Calculated properties

Compound, Symmetry, Theory, −ε′/ε″ (350 nm)
Bi₂PbTe₂, "P3̄m1, no. 164", r²SCAN+rVV10, 1.51